| formula | case | functional | remark | E_inc (negative = favorable) [eV] |
|---|---|---|---|---|
| bare GaAs(110) | reaction Be (adatom) + Ga (top layer) → Be (top layer) + Ga (adatom) (incorporation of an adatom), cell cross-section 1.35 nm² parallel to the surface | rev-vdW-DF2//r2SCAN+rVV10 | not checked against measurements | -1.22 |